DFT results

crystal  space group  system  method  remark  work function [eV]
ordered Zr0.5Ti0.5As  P6_3mc  (11-20) face, 7.4 Å film  DFT (r2SCAN)  -  4.22
CaLa2Ni4Ga2  C2/m  (110) surface, 7.6 Å film  MS-B86bl  -  2.64
Hf2Se3  P21/m  (100) surface, 12.7 Å film  DFT (r2SCAN)  -  4.21
CoRh4  R-3m  (11-20) face, 6.6 Å film  DFT (PBEsol)  -  4.57
Zn3Au4Y  R-3m  (10-10) face, 3.8 Å film  N12  -  4.00
W3RuIr2  P4/mmm  (110) surface, 7.8 Å film  hybrid DFT (HSE06)  -  4.82
GaCa2Si  Amm2  (010) face, 8.8 Å film  r2SCAN+D4  -  3.27
silicon sesquitelluride  P-31m  ultrathin sheet, 2 layers  DFT (r2SCAN)  -  4.70
ordered W0.25Mo0.75  Fm-3m  (110) face, 4.4 Å film  MS1  -  4.34
LaCuGa  P-62m  (10-10) surface, 6.1 Å film  BEEF-vdW  -  2.84
Mn4AuC2As  P-6m2  (11-20) surface, 5.9 Å film  hybrid DFT (HSE06)  -  4.36
ZnPd2Ta  P4/mmm  (110) face, 8.0 Å film  DFT (PBEsol)  -  4.58
Nb6FeAs2  P-62m  (10-10) surface, 6.1 Å film  DFT (PBEsol)  -  4.26
In2AuNiPd  P3m1  (11-20) face, 8.8 Å film  hybrid DFT (HSE06)  -  4.41
BiHfMg  -  film, in (100) orientation,, about 11 Å thick ({110} on the underlying tetragonal axes), with Cd for the outermost Mg  optPBE-vdW  -  4.22
PdZr2Ge2  P4/mbm  (100) face, 9.9 Å film  hybrid DFT (HSE06)  -  3.44
GaNiPt  C2/m  (100) face, 12.0 Å film  optPBE-vdW  -  4.97
Sn6AuPdSb2  -  film, in (100) orientation,, about 12 Å thick (on the ordered crystal's own axes), with In for the outermost Sn  DFT (PBEsol)  doubtful: the cells may differ in a second way, such as a distortion that only some of them made, so their differences needn't come from the stated change  4.09
Ga4Co5Mn  P4/mmm  (110) face, 8.0 Å film  DFT (r2SCAN)  doubtful  4.78
Ga5Co4Mn  P4/mmm  (110) face, 5.9 Å film  hybrid DFT (HSE06)  doubtful  4.29
YNiSiN  P4/nmm  (100) surface, 7.2 Å film  r2SCAN+rVV10  -  3.67
TiIr2  Cmmm  (100) surface, 7.7 Å film  r2SCAN-L  -  4.68
molybdenum boron carbide  Cmcm  (100) face, 7.7 Å film  DFT (r2SCAN)  -  4.35
PtTa  P4/mmm  (110) face, 5.9 Å film  r2SCAN+SOC  -  4.54